Simulation summary

rVV10 predicts that KH2I [Pmmn] (remark: without LO-TO splitting) has a highest zone-center phonon of 4250 cm-1.
BEEF-vdW predicts that ZrIrAuZn [I-4m2] has a volume of 17.0 Å³/atom.